Computed values

HSE06 run on α-Al2O3 (R-3c), vacancy of Al, in its lowest form at each charge (remark: not checked against measurements) finished: V_rel (q = -2, EF = VBM) = 5.3 Å3, charge-state -2 relaxation volume, Fermi level pinned to the conduction band edge = -11.1 Å3
DD-r2SCAN run on wurtzite AlN, substitutional carbon on the nitrogen site adjacent to substitutional boron on the aluminum site, minimum-energy configuration at every charge state (remark: not checked against measurements) finished: V_rel (q = -1, EF = VBM) = -5.5 Å3, charge-state -1 relaxation volume, Fermi level pinned to the conduction band edge = -12.5 Å3, rate of change of the formation energy with equibiaxial tensile strain in (001), charge -1, Fermi level at the top of the valence band = -3 meV/%, strain sensitivity of the defect formation energy under [100] uniaxial tensile stress, signed minimum over orientations (q = -1, Fermi level at VBM) = -5 meV/%, formation energy change per unit tensile strain under [100] uniaxial stress, highest value over orientations, q = -1, EF at the valence band maximum = 6 meV/%
RPBE run on fluorite-type NiSi2, substitutional sulfur on the silicon site (remark: not checked against measurements) finished: relaxation volume = 3.6 Å3, formation energy sensitivity to equibiaxial tensile strain in the (001) plane, ∂E_form/∂ε = -18 meV/%, strain derivative of the defect formation energy under uniaxial tension along [100] = -5 meV/%
RPBE run on B20 CoSi, substitutional molybdenum on the cobalt site (remark: not checked against measurements) finished: relaxation volume = 10.3 Å3, m_loc (solute) = 0.0 μ_B, change in total magnetic moment due to the defect = 0.0 μ_B, formation energy sensitivity to equibiaxial tensile strain in the (001) plane, ∂E_form/∂ε = -162 meV/%, strain derivative of the defect formation energy under uniaxial tension along [100] = -58 meV/%
r²SCAN run on body-centered cubic Nb, interstitial nitrogen, minimum-energy geometry along the jump path (remark: the same calculation in PBEsol missed its lab check) finished: relaxation volume = 7.9 Å3
HSEsol run on wurtzite ZnO, substitutional iron on the zinc site, minimum-energy configuration at every charge state (remark: not checked against measurements) finished: V_rel (q = +1, EF = VBM) = 2.0 Å3, charge-state +1 relaxation volume, Fermi level pinned to the conduction band edge = 4.4 Å3, rate of change of the formation energy with equibiaxial tensile strain in (001), charge +1, Fermi level at the top of the valence band = -37 meV/%, strain derivative of the defect formation energy under uniaxial tension along [100], charge state +1, Fermi level at the VBM = -10 meV/%
PBEsol run on HfO2 (Pca21), interstitial sulfur, minimum-energy geometry along the jump path (remark: a rival form or path lies close; not checked against measurements) finished: V_rel (q = +2, EF = VBM) = 13.2 Å3, charge-state +2 relaxation volume, Fermi level pinned to the conduction band edge = 16.8 Å3
HSE06 run on monoclinic Ga2O3, substitutional lithium on the gallium site, minimum-energy configuration at every charge state (remark: not checked against measurements) finished: relaxation volume in charge state 0 = 2.8 Å3